DFT results

We ran r²SCAN on Sc2S2Te in Immm and found that its hole effective mass (harmonic mean over directions) is 0.292 m0.

When VCrRbCl6 in P312, #149 is calculated with HSE12s (remark: doubtful), the hole effective mass (harmonic mean over directions) is 6.348 m0.